Calculated properties

crystal & system & theory & remark & intrinsic coercive field from the maximum slope of the switching path, forward [MV/cm] & intrinsic coercive field for backward switching, from the steepest slope of the energy path [MV/cm] \\
\hline
Hf₀.₅Zr₀.₅O₂:(Ca,W) in the polar Pca2₁ phase, on 6.25% and 6.25% of cation sites respectively & fully relaxed at zero stress, one Hf₁₄Zr₁₄Ca₂W₂O₆₄ special quasirandom structure, uniform switching path that exchanges the polar and spacer layers & DFT (PBEsol) & the same calculation in r2SCAN+rVV10 missed its lab check; real films switch at far lower fields & 9.0 & 11.0 \\
polar orthorhombic (Pca21) HfO2 with Ca on 3.12% of the cation sites, compensating vacancies on 1.56% of the O sites and uncompensated vacancies on 1.56% of the O sites & stress-free, one quasi-random Hf31CaO62 cell, uniform polarization reversal through the tetragonal structure & r2SCAN meta-GGA & the same calculation in r2SCAN+rVV10 missed its lab check; real films switch at far lower fields & 15.5 & 12.5 \\